First-principles data

| formula | case | theory | remark | gadolinium–silicon separation (2 closest Si atoms neighbouring Gd or its initial position) [angstrom] | Gd–Si stretching force constant for the 2 nearest Si atoms among the neighbors of Gd and of its initial site [eV/Å²] | Gd···Si contact distance for the 3rd to 4th closest of the Si atoms adjacent to Gd or to its site before relaxation [angstrom] | longitudinal spring constant between gadolinium and its 3rd through 4th nearest silicon atoms among the neighbors of its relaxed and initial positions [eV/Å²] |
|---|---|---|---|---|---|---|---|
| Si | Gd on a lattice site (GdSi), net charge +1, off-centre Gd in the optimised geometry | HSE06 | from a small supercell, whose images affect the defect strongly | 2.68 | 6.6 | 2.87 | 4.8 |